Task: estimate the WC result for a sheet of Al2TeSe (remark: doubtful).
Answer: electron affinity 3.46 eV

Q: What does r²SCAN+D3(BJ) give for a sheet of BiSbSeTe2 (remark: doubtful)?
A: The electron affinity is 4.45 eV.

Task: estimate the HSE06@PBE result for the (11-20) surface of MgHgSe2 [R3m, rhombohedral] (4.3 Å thick).
Answer: electron affinity 3.66 eV

Q: What does HSE06@PBE give for the (11-20) surface of wurtzite CdTe [P63mc] (11.7 Å film)?
A: The electron affinity is 3.77 eV.
Experimentally, CdTe (cubic, F-43m) has an electron affinity of 4.28 eV.

Task: estimate the HSE result for the (11-20) surface of Al3BAs4 [R3m, rhombohedral] (7.7 Å thick).
Answer: electron affinity 4.04 eV

Task: estimate the PBE0@PBE result for the (001) surface of monoclinic ZrO2 [P21/c] (10.6 Å film).
Answer: electron affinity 2.17 eV
Measurements on ZrO2 (phase not stated) find an electron affinity of 2.07 eV.

Task: estimate the GGA-PBE result for the (010) surface of Ga2AlAs3 [Imm2, orthorhombic] (6.1 Å thick).
Answer: electron affinity 4.85 eV

Task: estimate the PBE+D3(BJ) result for a sheet of CeZrO2S2 [R3m] (1 layer) (remark: doubtful).
Answer: electron affinity 6.32 eV

Q: What does GGA-PBE give for the (010) surface of In2AlPSb2 [Imm2, orthorhombic] (4.4 Å thick)?
A: The electron affinity is 3.92 eV.

Task: estimate the LDA result for a 2D slab of BiSbSe3 [R3m, rhombohedral] (thickness of 3 layers).
Answer: electron affinity 5.25 eV

Q: What does HSE06@PBE give for the (001) surface of rock salt PbSe (18.6 Å thick)?
A: The electron affinity is 3.56 eV.
Measurements on PbSe (Fm-3m) find an electron affinity of 4.2 eV.

Task: estimate the PBE+D3(BJ) result for the (10-10) surface of LiGaS2 [P-3m1, trigonal] (18.3 Å thick).
Answer: electron affinity 4.82 eV

Task: estimate the GGA-PBEsol result for the (10-10) surface of InGaAl2O6 [P-3m1] (11.0 Å film).
Answer: electron affinity 4.29 eV

Q: What does PBE0@PBE give for the (110) surface of cubic InP [F-43m, cubic] (10.5 Å thick)?
A: The electron affinity is 3.64 eV.
As measured, it has an electron affinity of 4.38 eV (single crystal, (110) face, photoelectric threshold minus gap).

Task: estimate the optB88-vdW result for a 2D slab of SnO [Pnma, orthorhombic] (thickness of 3 layers).
Answer: electron affinity 3.20 eV
Experimentally, SnO (P4/nmm) has an electron affinity of 3.8 eV (printed film about 4 nm thick, UPS).

Task: estimate the RPBE+D3 result for a (010) film of Hg2ZnTe3 (about 13 Å thick ({110} on the underlying cubic axes), with Se for the outermost Te).
Answer: electron affinity 4.27 eV